Computed values

OH-terminated amorphous SiO$_{2}$ (4.1 OH nm⁻²), band of the antisymmetric C-H stretch of CH2 bonded to two C (one mode per cell) at the reacting site before the step O-H* + O-Ru(EtCp)* → (O)2Ru* + EtCpH (earlier: Ru(EtCp)(dmpd) binds at O-H and loses dmpd as Hdmpd; dmpd = 2,4-dimethylpentadienyl), computational cell 1.5 nm² in area
functional: PBEsol
remark: such values missed their lab check in r2SCAN+rVV10; one small patch, and a learned potential made the glass
harmonic vibrational wavenumber ν̃: 2977 1/cm